DFT results

La$_{2}$Sc$_{2}$Sn$_{2}$C in I4/mmm, (001)-oriented surface | PET-MAD, on structures that it relaxed and DFT didn't (remark: on (001), nearest to Sc) | co-adsorption energy of neighbouring N$_{2}$ fragments from a machine-learning interatomic potential at its own optimised geometries: -0.82 eV